Relaxed structures from a DFT study of a Si dangling bond (backed by two Si and one O) near the interface of HfSiO4 on Si(001)

They can include metastable forms and reference structures, such as a clean host or a free molecule. Learned potentials proposed many of the starting structures, and made any amorphous part.

A reaction's end (FH5Hf19O89Si123), relaxed in HSE06:
237
Lattice="10.8885 0 0 0 10.8885 0 -1.2979 0.0441 32.6726" pbc="T T T"
O 3.604 6.83 0.108
O 9.278 1.431 0.171
O 1.242 3.906 0.191
Si 4.826 5.78 0.448
Si 0.276 5.207 0.499
Si 5.606 10.225 0.452
Si 8.144 2.515 0.648
Si 10.373 0.357 0.735
Si 2.545 7.93 0.733
Si 7.431 8.662 0.659
Si 2.274 2.925 1.002
Si 6.485 1.248 1.747
Si 9.345 4.183 1.783
Si 6.453 6.875 1.815
Si 3.83 9.534 1.878
Si 9.19 9.585 1.913
Si 3.873 4.226 2.017
Si 1.105 6.743 2.084
Si 0.998 1.411 2.169
Si 7.892 5.496 3.115
Si 5.215 2.693 3.178
Si 10.558 8.184 3.248
Si 7.847 0.05 3.289
Si 5.118 8.156 3.298
Si 2.47 10.882 3.281
Si 10.552 2.867 3.375
Si 2.498 5.482 3.454
Si 6.574 4.092 4.529
Si 3.818 1.397 4.601
Si 9.199 1.432 4.65
Si 9.192 6.827 4.589
Si 1.081 9.525 4.607
Si 6.499 9.545 4.629
Si 1.084 4.122 4.731
Si 3.828 6.863 4.75
Si 10.609 0.04 5.94
Si 5.15 0.032 5.98
Si 2.452 2.719 6.006
Si 7.87 2.781 5.999
Si 5.221 5.437 5.963
Si 10.573 5.506 5.993
Si 2.421 8.216 6.033
Si 7.861 8.181 5.978
Si 6.511 1.399 7.329
Si 3.826 4.104 7.32
Si 9.249 9.559 7.298
Si 1.075 1.365 7.352
Si 9.241 4.126 7.362
Si 1.052 6.846 7.351
Si 6.533 6.81 7.362
Si 3.792 9.579 7.371
Si 2.43 0.031 8.736
Si 7.883 0.022 8.655
Si -0.282 2.747 8.7
Si 5.168 2.755 8.689
Si 2.444 5.471 8.655
Si 7.89 5.469 8.737
Si -0.296 8.214 8.686
Si 5.154 8.186 8.703
Si 3.821 1.41 10.049
Si 9.216 1.376 10.034
Si 1.108 4.116 10.032
Si 6.543 9.553 10.042
Si 6.51 4.099 10.078
Si 3.772 6.822 10.051
Si 9.253 6.859 10.059
Si 1.062 9.535 10.071
Si 5.184 0.041 11.385
Si 7.849 2.704 11.423
Si 2.493 2.788 11.397
Si -0.251 5.492 11.372
Si 5.139 5.476 11.411
Si 2.42 8.171 11.434
Si 7.886 8.195 11.428
Si -0.32 10.901 11.384
Si 1.102 1.383 12.633
Si 9.248 4.12 12.659
Si 3.833 9.561 12.715
Si 6.486 1.357 12.845
Si 3.831 4.128 12.831
Si 1.07 6.806 12.822
Si 6.494 6.834 12.765
Si 9.23 9.563 12.802
Si -0.232 2.761 13.923
Si 2.444 0.045 13.997
Si 7.853 5.402 14.035
Si 5.17 8.249 14.134
Si 5.155 2.75 14.236
Si 2.469 5.479 14.201
Si -0.322 8.174 14.155
Si 7.843 10.865 14.206
Si 9.311 1.452 15.281
Si 1.056 4.039 15.409
Si 9.087 6.824 15.419
Si 1.154 9.562 15.383
Si 3.67 1.383 15.497
Si 3.861 6.877 15.536
Si 6.609 4.076 15.567
Si 6.52 9.492 15.678
Si -0.13 0.191 16.576
Si -0.5 5.304 16.568
Si 5.629 5.88 16.695
Si 8.36 2.968 16.786
Si 2.739 8.53 16.808
Si 4.895 10.788 16.815
Si 2.008 2.439 16.87
Si 7.327 7.544 16.877
O 9.362 4.204 17.225
O 0.902 1.264 17.328
O 3.844 9.643 17.509
H 9.988 10.335 17.6
O 0.312 6.184 17.659
O 5.354 0.809 18.104
O 8.211 2.052 18.095
H 5.247 5.521 18.082
O 2.076 8.206 18.266
O 2.358 2.966 18.356
O 7.638 7.535 18.486
Hf 0.588 7.164 19.295
O 3.156 0.643 19.617
Si 4.786 0.996 19.6
O -0.321 0.446 19.826
O 9.919 8.557 19.762
Hf 3.198 9.416 19.882
Hf 8.834 1.721 19.952
Hf 1.526 2.102 19.985
O 9.817 5.882 20.002
O -0.115 3.254 20.147
O 4.152 7.731 20.066
O 5.09 2.446 20.213
O 4.341 5.048 20.237
O 7.501 0.391 20.3
O 1.953 6.251 20.302
O 1.272 9.216 20.319
O 8.33 3.637 20.442
Hf 8.247 7.288 20.353
Si -0.226 9.84 20.494
O 5.2 10.535 20.467
Si 9.718 4.386 20.713
Si 3.52 6.371 20.715
Si 4.252 3.622 20.993
O 2.713 3.175 21.083
O 7.598 8.984 21.262
Si 6.622 10.357 21.434
O 7.06 6.228 21.652
O 1.389 0.947 21.881
O 3.168 9.756 22.044
O 9.328 1.65 22.103
O -0.616 9.901 22.053
O 9.959 4.728 22.286
O 3.625 6.581 22.292
O 9.297 7.356 22.338
O 4.917 3.876 22.481
O 5.74 9.237 22.597
Si 2.664 0.288 22.708
O 6.92 0.553 22.652
O 3.832 1.341 22.917
Si 8.02 1.655 23.121
Si 9.664 6.031 23.209
Hf 7.352 7.999 23.185
Hf -0.184 0.386 23.305
Hf 6.563 5.035 23.318
Hf 4.135 8.187 23.318
O 7.331 3.092 23.364
O 5.743 6.955 23.881
O 8.257 5.894 24.044
O 2.088 7.979 24.016
O 1.844 10.889 24.089
Hf 4.593 2.671 24.177
O 0.053 6.172 24.16
O 8.91 0.984 24.347
O 7.854 9.12 24.66
Si 1.348 6.802 24.867
O -0.238 10.014 24.939
O 5.683 1.301 25.016
O 5.635 4.372 25.153
O 2.45 5.654 25.196
O 3.966 9.201 25.16
O 3.034 3.109 25.3
Hf 1.733 9.416 25.712
Hf 8.864 10.306 25.796
Si 2.547 4.375 26.182
O 0.958 7.659 26.18
Si 5.909 1.084 26.575
Si 4.521 9.258 26.683
O 7.44 0.656 26.918
O 1.086 4.242 26.89
O -1.064 1.153 26.962
O 5.649 8.159 27.053
O 5.053 10.72 27.065
Hf 5.722 4.41 27.198
O 1.165 10.581 27.214
O 5.641 2.479 27.308
O 3.602 4.595 27.423
O 8.985 9.164 27.413
O 3.156 9.071 27.513
O 7.643 4.719 27.693
Si 0.202 0.748 27.828
O 1.126 1.978 28.399
O 5.187 6.125 28.613
Si 5.797 7.629 28.601
Hf 8.399 1.091 28.675
Hf 0.609 4.076 28.731
O 9.576 3.211 28.843
Si 8.662 4.603 28.94
Si 8.463 8.883 28.903
O 3.457 0.735 29.001
O -0.908 5.611 29.03
O 7.376 7.672 28.983
O -0.607 0.285 29.193
O 7.838 10.258 29.468
Si 2.337 1.681 29.582
O 5.29 3.826 29.555
O 1.621 5.708 29.624
O 4.901 8.522 29.58
Hf 3.688 5.018 29.7
Hf 3.335 9.71 29.663
O 7.205 2.086 29.808
O 2.384 3.323 29.784
O -1.113 8.488 29.844
O 1.574 8.763 29.914
O 7.755 4.578 30.284
Si 6.592 3.425 30.436
Hf 0.169 6.974 30.388
O 1.522 0.695 30.625
Hf 0.151 10.059 30.738
F 3.902 2.037 31.336
O 3.937 5.365 31.603
O 3.784 10.144 31.589
O -0.895 6.023 31.739
H 1.548 1.442 32.02
H 3.203 2.178 32.008
O 6.244 3.289 31.994
H 6.567 8.295 31.969
O 0.398 8.395 32.057
O -0.964 10.806 32.124
O 1.926 2.106 32.64
